r2SCAN+rVV10 predicts that monoclinic ordered ReSSe$_{0.5}$Te$_{0.5}$ [Pm] has an average first-shell bond length around the Re site of 2.474 Å. r2SCAN gives monoclinic ordered TaReS$_{3}$Te$_{0.5}$Se$_{0.5}$ [Cm] an average first-shell bond length around the Re site of 2.498 Å.